First-principles data

Li_Ga at an a-type edge threading dislocation in gallium mononitride (GaN) (P6_3mc) (Burgers vector 1/3⟨11-20⟩, line along [0001], glide plane (1-100), core structure: 8 ring, one defect per 10.4 Å of line) was studied in r²SCAN, where its shortest interatomic distance from Li in the bulk crystal (charge state -2) equals 2.04 angstrom and its Löwdin atomic charge on Li in the bulk (q = -2) equals 0.78 e.